DFT results

DFT-r2SCAN predicts that an interstitial In atom in Ta4N3 [I4/mmm] (vacancy-ordered rock-salt structure) has a partial charge on indium from Bader analysis of -0.69 e, an In site moment, m(In) of 0 Bohr magnetons, a relaxation volume ΔV_rel of 21.1 Å^3, a shortest indium-tantalum distance of 2.48 angstrom and a shortest indium-nitrogen distance of 3.00 angstrom.
DFT-r2SCAN predicts that indium interstitial in amorphous Y2O3 (charge state +1, averaged over cells) (remark: a learned potential made the glass) has a Bader atomic charge of In at the migration starting point of 0.66 e, a net spin moment at the start of migration of 0.0 Bohr magnetons, a dNN(In) in the initial state of migration of 2.15 angstrom and a network deformation energy of the glass in the initial configuration of the diffusion hop of 1.62 eV.